Simulation summary

Zn3SeS2 (Cc); G0W0@r2SCAN; one-shot GW gap Eg to which the spectrum is adjusted 3.37 eV; calculated G₀W₀ gap 3.37 eV
half-Heusler NbRuSb (F-43m), gap: G0W0, wavelength: 589, thickness: 50; G0W0@r2SCAN; one-shot GW gap Eg to which the spectrum is adjusted 0.59 eV
mercury(I) tungstate (C2/c), gap: G0W0, wavelength: 589, thickness: 500; G0W0@r2SCAN; one-shot GW gap Eg to which the spectrum is adjusted 3.43 eV
2H-zinc monosulfide, gap: G0W0, wavelength: 589, thickness: 500; G0W0@r2SCAN; one-shot GW gap Eg to which the spectrum is adjusted 3.84 eV; vs experimental value: band gap 3.91 eV (2H, 2 K, gap at Gamma)